DFT results

Crystal, Space group, Functional, G [GPa], Modulus of elasticity in tension [GPa], Poisson ratio (ν), Crystal density [g cm⁻³], Modulus of hydrostatic compression [GPa], A^U
Ba2BiTeO6, Fm-3m, DFT-r2SCAN, 57.8, 150, 0.30, 7.19, 125, 0.60
Al8 Ge1 Ir2, No. 12, DFT-r2SCAN, 80.4, 201, 0.25, 6.54, 134, 0.21